Calculated properties

r2SCAN+rVV10 predicts that one Cr atom on free-standing monolayer 1T-HfS2 with one S vacancy in the upper face (at the transition state for passing through) (remark: the spin state depends on the k-mesh) has an atomic moment of chromium by Hirshfeld analysis of 4.24 Bohr magnetons and a total spin magnetic moment of 6 Bohr magnetons.
r2SCAN+rVV10 gives free-standing monolayer 1H-MoS₂ with a 21.8°, Mo-Mo-bonded 5-7 tilt boundary and one adsorbed Cr atom (activated state for permeation through the membrane) (remark: the spin state depends on the k-mesh) an atomic moment of chromium by Hirshfeld analysis of 2.02 Bohr magnetons and a total spin magnetic moment of 0 Bohr magnetons.
r2SCAN+rVV10 predicts that lone chromium adatom on suspended monolayer graphene with a subnanometre pore of one missing C6 ring, its 6 rim atoms replaced by nitrogen (where the adatom comes to rest) (remark: the spin state depends on the k-mesh) has an atomic moment of chromium by Hirshfeld analysis of 3.88 Bohr magnetons and a total spin magnetic moment of 3 Bohr magnetons.